Crystal & Space group & Functional & Remark & Highest zone-center phonon frequency [cm⁻¹] \\
\hline
rhombohedral CsClI6 & R-3m & PET-MAD-S 1.6 (machine-learned potential) & without LO-TO splitting & 193 \\